Computed values

CaCuPtO4 in Imma by TASK => R(589 nm) 20.48 %, n(589 nm) 2.583, imaginary part of the refractive index at 589 nm 0.394, n(193 nm) 2.011, imaginary part of the refractive index at 193 nm 0.915
Ti2PtAl3 in P63/mmc by DFT (PBEsol) => R(589 nm) 53.98 %, n(589 nm) 2.825, imaginary part of the refractive index at 589 nm 3.151, n(193 nm) 1.373, imaginary part of the refractive index at 193 nm 2.515